Simulation summary

crystal & symmetry & functional & result \\
\hline
MgBe3Te4 & P-43m & r2SCAN meta-GGA & ρ$_{calc}$ 4.597 g/cm³; mean NN distance 2.522 Å; length of lattice vector a 5.876 Å; mean separation ⟨d⟩ between beryllium and its 4 closest neighbors 2.497 Å; mean separation ⟨d⟩ between magnesium and its 4 closest neighbors 2.701 Å \\
Ca$_{2}$AgZn$_{4}$Ge$_{3}$ & P$\bar{4}$m2 & r2SCAN meta-GGA & DOS within ~0.4 eV of E$_{F}$ 0.239 states/eV per atom \\